{"formula": "Al4HfTiO10", "sg": "Amm2", "xc": "DFT (PBEsol)", "harmonic mean of the directional hole effective masses [mₑ]": 1.036, "VRH shear modulus G [GPa]": 91.87, "aggregate Young's modulus Y (VRH) [GPa]": 236.6, "max. Γ phonon freq. (computed cell) [cm^-1]": 862.6, "VRH Poisson's ratio": 0.288, "longitudinal sound velocity v_l (polycrystalline) [km s⁻¹]": 7.977}
{"formula": "monoclinic Au2HgGeS2Te2", "sg": "C2", "xc": "optPBE-vdW", "remark": "doubtful", "harmonic mean of the directional hole effective masses [mₑ]": 0.859}